Simulation summary

Calculations on a Si dangling bond bonded to two Si atoms and one O atom near the SiO<sub>2</sub>/strained Si<sub>0.75</sub>Ge<sub>0.25</sub>(001) interface, Si<sub>0.75</sub>Ge<sub>0.25</sub> at the in-plane lattice constant of Si (0.7 Å into the Si0.75Ge0.25 from interface 2, total charge 0, reaction: Si-F → bare Si + F in a nearby bond) with RPBE (remark: one path at one site in one model; not checked against measurements) yield an energy of the final state relative to the initial state of 1.94 eV.
Calculations on V_O near the SiO<sub>2</sub>/GaN interface on the polar faces of GaN (3.0 Å into the amorphous SiO2 from interface 1, the Ga face, (0001), of GaN against SiO2, total charge 0, reaction: among the atoms of Si-Si + HF, a step that breaks Ga-F, Si-Si and O-H and forms Ga-H, Si-F and Si-F) with RPBE (remark: one path at one site in one model; not checked against measurements) yield an energy of the final state relative to the initial state of -0.96 eV.
Calculations on a normal Si-Si bond near the interface between SiO<sub>2</sub> and Si<sub>0.5</sub>Ge<sub>0.5</sub>(001) strained to the Si lattice constant (1.6 Å into the Si0.5Ge0.5 from interface 1, total charge 0, reaction: Si-Si + HCl → Si-Cl + H-Si) with RPBE (remark: one path at one site in one model; not checked against measurements) yield an energy of the final state relative to the initial state of 0.65 eV.
With LC-ωPBE, we obtain for a Si dangling bond (backed by two Si and one O) near the interface of HfO2 on Si(001) (0.4 Å into the Si from interface 1, the upper (001) face of Si against HfO2, total charge 0, reaction: Si• + HCl → Si-Cl + H) (remark: one path at one site in one model; the released atom ends up bonded, not free; an end point may not be fully relaxed; the path dips below its start; the path dips below its end; the products have a lower arrangement; not checked against measurements) an energy of the final state relative to the initial state of -0.84 eV.
Calculations on an O vacancy near the interface of SiO<sub>2</sub> on the ±c polar faces of 4H-SiC (5.2 Å into the amorphous SiO2 from interface 1, the Si face, (0001), of 4H-SiC against SiO2, total charge 0, reaction: Si-Si + NH3 → Si-NH2 + H-Si) with r²SCAN+rVV10 (remark: one path at one site in one model; an end point may not be fully relaxed; the path dips below its start; the reactants have a lower arrangement; not checked against measurements) yield an energy of the final state relative to the initial state of -1.58 eV.
Calculations on a Si dangling bond (backed by two O and one Si) near the interface of SiO2 on Si(110) (1.4 Å into the amorphous SiO2 from interface 1, total charge 0, reaction: Si-F + H2O → Si-OH + HF) with HSE06 hybrid DFT (remark: one path at one site in one model; the products have a lower arrangement; not checked against measurements) yield an energy of the final state relative to the initial state of 1.10 eV.
With r²SCAN+rVV10, we obtain for an As dangling bond (backed by two Ga) near the interface of Al2O3 on As-terminated GaAs(001) (0.7 Å into the GaAs from interface 1, the upper As-terminated (001) face of GaAs against Al2O3, total charge 0, reaction: As-H + H′2 → As-H′ + HH′) (remark: one path at one site in one model; an end point may not be fully relaxed; the path dips below its end; not checked against measurements) an energy of the final state relative to the initial state of -0.06 eV.
With r2SCAN meta-GGA, we obtain for the •Ge≡Ge3 defect near the SiO<sub>2</sub>/Ge(001) interface (1.1 Å into the Ge from interface 2, total charge 0, reaction: Ge• + H2O → Ge-OH + H) (remark: one path at one site in one model; the released atom ends up bonded, not free; not checked against measurements) an energy of the final state relative to the initial state of 1.06 eV.
Calculations on a threefold-coordinated Ge with a dangling bond, bonded to two Ge and one Si, near the interface of SiO<sub>2</sub> on strain-relaxed Si<sub>0.25</sub>Ge<sub>0.75</sub>(001) (0.5 Å into the Si0.25Ge0.75 from interface 2, total charge 0, reaction: Ge• + HCl → Ge-Cl + H) with r2SCAN meta-GGA (remark: one path at one site in one model; the released atom ends up bonded, not free; the reactants have a lower arrangement; not checked against measurements) yield an energy of the final state relative to the initial state of -0.84 eV.
With RPBE, we obtain for the •Ga≡N3 defect near the interface of SiO<sub>2</sub> on polar-face Al<sub>0.25</sub>Ga<sub>0.75</sub>N (0.6 Å into the Al0.25Ga0.75N from interface 1, the metal face, (0001), of Al0.25Ga0.75N against SiO2, total charge 0, reaction: Ga-H → bare Ga + H on a nearby anion) (remark: one path at one site in one model; the end is hardly a minimum; the products have a lower arrangement; not checked against measurements) an energy of the final state relative to the initial state of 1.90 eV.
With r²SCAN+rVV10, we obtain for V_O near the a-HfO<sub>2</sub>/a-SiO<sub>2</sub> interface, model 2 (1.8 Å into the amorphous HfO2 from interface 1, total charge 0, reaction: among the atoms of the O vacancy + H2, a step that breaks Hf-O, Hf-O, Hf-H, Hf-H, Hf-O and Hf-O and forms Hf-H, Hf-H, Hf-O and Hf-H) (remark: one path at one site in one model; not checked against measurements) an energy of the final state relative to the initial state of -0.74 eV.
With HISS, we obtain for the •Ge≡Ge3 defect near the Al<sub>2</sub>O<sub>3</sub>/Ge(001) interface (0.7 Å into the Ge from interface 1, the upper (001) face of Ge against Al2O3, total charge 0, reaction: Ge-H → H in one of that atom's back bonds) (remark: one path at one site in one model; not checked against measurements) an energy of the final state relative to the initial state of 0.72 eV.
With RPBE, we obtain for normal Si-O bond near the interface of a-La<sub>2</sub>O<sub>3</sub> on a-SiO<sub>2</sub> (2.7 Å into the amorphous SiO2 from interface 1, total charge 0, reaction: among the atoms of Si-O + HF, a step that breaks La-F, La-O, La-O, La-O, La-F, O-Si and O-H and forms La-O, La-O, La-O, La-O, La-H, O-H and Si-F) (remark: one path at one site in one model; may include a change elsewhere in the stack; not checked against measurements) an energy of the final state relative to the initial state of 0.37 eV.
With HISS, we obtain for normal Zr-O bond near the interface of a-ZrO<sub>2</sub> on a-Al<sub>2</sub>O<sub>3</sub> (1.3 Å into the amorphous ZrO2 from interface 1, total charge 0, reaction: Zr-O + H2 → Zr-H + H-O) (remark: one path at one site in one model; an end point may not be fully relaxed; the path dips below its end; not checked against measurements) an energy of the final state relative to the initial state of -0.49 eV.
With r2SCAN meta-GGA, we obtain for missing O atom near the interface of a Si<sub>4</sub>O<sub>5</sub>N<sub>2</sub> film on Si(001) (4.7 Å into the amorphous Si4O5N2 from interface 1, total charge 0, reaction: among the atoms of Si-Si + HF, a step that breaks F-H and forms Si-H and Si-F) (remark: one path at one site in one model; the start is hardly a minimum; may include a change elsewhere in the stack; the reactants have a lower arrangement; the products have a lower arrangement; not checked against measurements) an energy of the final state relative to the initial state of -4.06 eV.
With HISS, we obtain for oxygen vacancy near the a-Al<sub>2</sub>O<sub>3</sub>/a-SiO<sub>2</sub> interface (0.9 Å into the amorphous SiO2 from interface 1, total charge 0, reaction: Si-Si + H2O → Si-OH + H-Si) (remark: one path at one site in one model; an end point may not be fully relaxed; the path dips below its end; the products have a lower arrangement; not checked against measurements) an energy of the final state relative to the initial state of 0.67 eV.